Calculated properties

| crystal | system | functional | remark | result |
|---|---|---|---|---|
| amorphous SiO$_{2}$ with 4.1 OH/nm² | reaction O-H* + Ru(tmm)(CO)3 → O-Ru(CO)3(tmm·H)* (Ru(tmm)(CO)3 = tricarbonyl(trimethylenemethane)ruthenium), supercell area of 1.45 nm² | rev-vdW-DF2//r²SCAN+rVV10 | r2SCAN+rVV10 missed its lab check on barriers; one patch of a glass that a learned potential made; the reference surface relaxed to a lower form; the slab has a lower form | ΔE‡ (from the adsorbed state) 0.96 eV; transition-state energy relative to the separated reactants 0.24 eV |
| a-Si$_{3}$N$_{4}$ with 4.3 NH$_{2}$/nm² and 4.3 NH/nm² | reaction N-H* + Hf(NEtMe)4 → N-Hf(NEtMe)3* + HNEtMe (Hf(NEtMe)4 = tetrakis(ethylmethylamido)hafnium) at a full inhibitor layer of acetic acid (bound by AcOH + NH2* → C2H3O2* + NH3; 4.3 per nm²), supercell area of 1.16 nm² | HSE06-D3(BJ)//r²SCAN+rVV10 | not checked against measurements; crowded by its periodic images; its edge-sharing tetrahedra may be unusually reactive; one patch of a glass that a learned potential made; the slab has a lower form | ΔE‡ (from the adsorbed state) 1.97 eV |
| O-Ru(CO)$_{3}$(tmm·H)* on amorphous TiO$_{2}$ (4.1 OH nm⁻²) formed by chemisorption of Ru(tmm)(CO)$_{3}$ at a surface O-H site | reaction Ru(CO)3(tmm·H)* + H2 → RuH(CO)3(tmm·H)* + H* (with that H on an atom that held the fragment, and then RuC7H8O3 leaves to the gas), supercell area of 1.46 nm² | ωB97M-V//r²SCAN+rVV10 | not checked against measurements; a lower path may exist; one patch of a glass that a learned potential made | ΔE‡ (from the adsorbed state) 1.17 eV; transition-state energy relative to the separated reactants 1.05 eV |
| bare InP(110) surface | reaction Ga (adatom) + In (top layer) → Ga (top layer) + In (adatom) (an adatom's exchange into the top layer), surface supercell of 1.47 nm² | RPBE//r²SCAN+rVV10 | not checked against measurements | forward activation energy 1.05 eV; reverse barrier height E$_{b}$,rev 1.52 eV |
| clean C54-TiSi$_{2}$(001) | reaction Ru(chd)(CO)3 → Ru(chd)(CO)2* + CO* (with further changes of bonds; Ru(chd)(CO)3 = tricarbonyl(1,3-cyclohexadiene)ruthenium), supercell area of 1.57 nm² | optB88-vdW//r²SCAN+rVV10 | r2SCAN+rVV10 missed its lab check on barriers; includes a rearrangement of the surface; other bonds change too; the adsorbed molecule has a nearly broken bond; the slab has a lower form | ΔE‡ (from the adsorbed state) 0.75 eV |
| amorphous Al2O3 with 7.2 OH per nm² | reaction O-H* + SiMe3(OMe) → O-SiMe3* + MeOH (SiMe3(OMe) = methoxytrimethylsilane), 1.11 nm² cell | ωB97M-V//r²SCAN+rVV10 | r2SCAN+rVV10 missed its lab check on barriers; crowded by its periodic images; one patch of a glass that a learned potential made; the slab has a lower form | ΔE‡ (from the adsorbed state) 1.37 eV; transition-state energy relative to the separated reactants 0.09 eV |
| amorphous Ta$_{2}$O$_{5}$ with 4.7 OH/nm² | reaction O-[C3H9Si]* + Ru(EtCp)2 → O-Ru(EtCp)* + [C3H9Si]EtCp (Ru(EtCp)2 = bis(ethylcyclopentadienyl)ruthenium) at a full inhibitor layer of (dimethylamino)trimethylsilane (bound by SiMe3(NMe2) + H* → SiC3H9* + C2H7N; 3.9 per nm²), supercell area of 1.27 nm² | optB88-vdW//r²SCAN+rVV10 | not checked against measurements; crowded by its periodic images; from a constrained structure, not a true saddle; one patch of a glass that a learned potential made; the slab has a lower form | ΔE‡ (from the adsorbed state) 6.65 eV |
| bare GaN(11$\bar{2}$0) surface | reaction Mg(C5H5)2(g) → MgC5H5* + C5H5* (dissociative adsorption; MgC5H5 goes to the Ga atom and C5H5 to the N atom) at two top atoms that surface each other across a trough (bare Ga and bare N), surface supercell of 1.14 nm² | r²SCAN+rVV10 | this method missed its lab check on barriers; a higher saddle may lie on the way; a lower path may exist; crowded by its periodic images; one fragment hasn't reached its own site; the saddle covers only a later part of the step | transition-state energy relative to the adsorbed state 2.88 eV; transition-state energy relative to the separated reactants 1.00 eV; reverse barrier height E$_{b}$,rev 1.59 eV; overall kinetic barrier (largest cumulative energy climb between any state and a later one) 2.88 eV |
| Si(100)-(2×1):F with one F on each dimer atom | etch step (*Si)SiF3 → *SiF + SiF2(g) (SiF2 leaving; once the site has reacted with 2 F2; Ge in place of one of the site's Si neighbours), cell area 1.18 nm² | r²SCAN+rVV10 | this method missed its lab check on barriers | barrier height 2.32 eV; barrier for the reverse step, starting from an intermediate 0.08 eV; maximum energy climb along the path through desorption, from any state to a later one 2.70 eV |
| HfF$_{4}$ in the amorphous phase | ligand transfer F* + SiHCl(CH3)2 → Cl* + SiHF(CH3)2, which hands Cl to a top Hf atom (originally bonded to 6 F), cell area 1.39 nm² | RPBE//r²SCAN+rVV10 | r2SCAN+rVV10 missed its lab check on barriers; one site of one small amorphous model | ΔE‡ relative to the adsorbed state 0.58 eV; transition-state energy relative to the separated reactants 0.75 eV; reverse activation barrier relative to the adsorbed products 0.51 eV; maximum energy climb along the path through desorption, from any state to a later one 0.75 eV |
| clean Ge(001)-2×1 | reaction C2H2(g) → C2H2* (addition to dangling bonds; one C atom bonds to each site) at neighbouring atoms of two dimers in one row (bare Ge and bare Ge), 2.56 nm² cell | HSE06-D3(BJ)//r²SCAN+rVV10 | r2SCAN+rVV10 missed its lab check on barriers | transition-state energy relative to the adsorbed state 0.96 eV; transition-state energy relative to the separated reactants 0.41 eV; reverse barrier height E$_{b}$,rev 0.57 eV |
| Si0.5Ge0.5(100), with OH on each dimer's Si and H on its Ge, on alternate sides of the row | reaction Ge-H* + BuSH → Ge-SBu* + H2 (BuSH = butanethiol), supercell area of 1.22 nm² | r²SCAN+rVV10 | this method missed its lab check on barriers; one random arrangement of the alloy | ΔE‡ (from the adsorbed state) 1.64 eV; transition-state energy relative to the separated reactants 0.95 eV |
| amorphous WO$_{3}$ with an OH density of 4.1 nm⁻², as a model of native W oxide | reaction O-H* + RuCpEt(CO)2 → O-Ru(C5H5)(CO)2* + C2H6 (RuCpEt(CO)2 = dicarbonyl(cyclopentadienyl)(ethyl)ruthenium), supercell area of 1.46 nm² | rev-vdW-DF2//r²SCAN+rVV10 | r2SCAN+rVV10 missed its lab check on barriers; a lower path may exist; one patch of a glass that a learned potential made | ΔE‡ (from the adsorbed state) 0.70 eV; transition-state energy relative to the separated reactants 0.05 eV |
| otherwise Cl-covered Ge(001)-2×1 | reaction H* + H* → H2(g) (recombinative desorption) at the two atoms of one dimer (Ge-H and Sn-H), 2.56 nm² cell | r²SCAN+rVV10 | this method missed its lab check on barriers; the surface rearranged as it relaxed | forward activation energy 1.75 eV; E$_{a}$,rev (from adsorbed products) 0.89 eV |
| (110) facet of CuCl | ligand transfer Cl* + CF3COOH → CF3COO* + HCl, which hands CF3COO to a top Cu atom (originally bonded to 3 Cl), cell area 1.60 nm² | r²SCAN+rVV10 | this method missed its lab check on barriers; no saddle was found; the ligand ends on another atom; the whole slab distorted, so it may not be the real surface | ΔE‡ relative to the adsorbed state 1.29 eV |
| (OH + H)/AlN(10$\bar{1}$0) (1 OH per top Al site, 1 H per top N site) | etch step *Al + *OH + HCl(g) → *Al-Cl + H2O(g) (HCl turning OH into H2O), in-plane cell area of 0.93 nm² | HSE06-D3(BJ)//r²SCAN+rVV10 | not checked against measurements; a higher saddle may lie on the way; the saddle covers only a later part of the step; the surface is metastable, as it has a lower form | barrier height above the first point on the reaction path 0.58 eV; transition-state energy relative to the separated reactants -0.18 eV |